Simulation summary

DFT-PBE predicts that Ba2LaIrO6 in R-3 (on the lattice of Ba2LaTaO6) has a total magnetic moment per atom of 0.20 μB per atom.

DFT-PBE gives MoRuCo₂ in P4/mmm (on the lattice of TaRuCo2) a total magnetic moment per atom of 0.00 μB per atom.

DFT-PBEsol gives NiCu2Ag in P4/mmm (on the lattice of NiCu2Zn) a total magnetic moment per atom of 0.00 μB per atom.

DFT-PBE predicts that AgRh in P4/mmm has a total magnetic moment per atom of 0.35 μB per atom.